compound	symmetry	case	method	ionization potential [eV]
In2SeS	R3m	sheet, 2 layers	r²SCAN+D4	6.0